{"compound": "reaction Ti(N(CH3)2)Cl* → Ti(N(CH3)2)* + Cl* on Al-terminated Al3Ti(110)", "method": "rev-vdW-DF2", "Ti-Cl distance in the transition state (breaking bond) [Å]": 3.71, "magnitude of the transition state's imaginary frequency (rigid slab) [cm-1]": 28, "net Bader charge on the adsorbate in the transition state [e]": -0.75, "zero-point correction to the forward barrier [eV]": -0.01}
{"compound": "reaction TiCl4* + Si* → TiCl3* + SiCl* on Si-terminated C54-TiSi2(111)", "method": "rev-vdW-DF2", "Ti-Cl distance in the transition state (breaking bond) [Å]": 2.46, "Cl-Si distance in the transition state (forming bond) [Å]": 2.43, "magnitude of the transition state's imaginary frequency (rigid slab) [cm-1]": 45, "net Bader charge on the adsorbate in the transition state [e]": -0.75, "zero-point correction to the forward barrier [eV]": -0.01}
{"compound": "decomposition of chemisorbed or physisorbed Ti(NH2)Cl4 to surface-bound Ti(NH2)Cl3 and Cl on N/Ti-terminated TiN(100)", "method": "rev-vdW-DF2", "Ti-Cl distance in the transition state (breaking bond) [Å]": 3.47, "magnitude of the transition state's imaginary frequency (rigid slab) [cm-1]": 46, "net Bader charge on the adsorbate in the transition state [e]": -1.21, "zero-point correction to the forward barrier [eV]": -0.02}
{"compound": "the reaction Al(N(CH3)2)3* + TiCpCl3* → Al(N(CH3)2)3Cl* + TiCpCl2* on Al-terminated γ-TiAl(110)", "method": "rev-vdW-DF2", "remark": "close to its periodic image, so may depend on the cell's size", "Ti-Cl distance in the transition state (breaking bond) [Å]": 3.06, "Al-Cl distance in the transition state (forming bond) [Å]": 2.96, "magnitude of the transition state's imaginary frequency (rigid slab) [cm-1]": 107, "net Bader charge on the adsorbate in the transition state [e]": -2.01, "zero-point correction to the forward barrier [eV]": 0.02}